First-principles data

Formula  System  Functional  Remark  Result
H/Si(110) (H-capped everywhere but the reacting site)  band of the bend of SiH bonded to three Si (4 modes per cell) at the reacting site after the step SiH2Cl* → SiH* + HCl(g) (at two bonded surface atoms (Si-SiH2Cl and Si-H)), 1.3 nm² per periodic cell  GGA-PBEsol  not checked against measurements; the product may have lower forms; rough, from few k-points  infrared intensity (per cell, summed over both in-plane directions) 850 km/mol
second intermediate in the aqueous cleavage of the Si-N bond of Si(OH)3-N(SiH3)2 (a cluster model of silicon nitride) by HF2⁻ with NH4⁺  3 further explicit waters, etchant at 1 mol/L, its parts already together, associative path; at this point: adduct  B3LYP-D4/C-PCM  -  Si-N distance (bond to the leaving group) 2.098 Å; Si-F distance (new bond) 1.712 Å; angle between the new bond and the bond to the leaving group 176 degrees
Cu₂O(100) with 5.6 bridging OH/nm² (model of native copper oxide)  reaction O-H* + Mo(NtBu)2(NMe2)2 → O-Mo(NtBu)(NHtBu)(NMe2)2* (Mo(NtBu)2(NMe2)2 = bis(tert-butylimido)bis(dimethylamido)molybdenum), in-plane cell area 1.43 nm²  optB88-vdW//r²SCAN+rVV10  not checked against measurements  reaction energy (from the separated reactants to the adsorbed products) -1.62 eV
adsorbate-free Ru (0001) facet  F atom (bonded to W; F-W 1.88 Å) of intact adsorbed WF6, adsorbed at a surface density of 0.99 × 10¹⁴ per cm²  r²SCAN ΔSCF on r²SCAN+rVV10 geometries  not checked against measurements  core-level F 1s binding-energy shift (relative to F bonded to W in gaseous WF6, after adding the adsorbate-free surface's work function) -5.04 eV; initial-state part of the F 1s shift (relative to F bonded to W in gaseous WF6, after adding the adsorbate-free surface's work function) -2.30 eV; final-state (screening) part of the F 1s shift (relative to F bonded to W in gaseous WF6, after adding the adsorbate-free surface's work function) -2.74 eV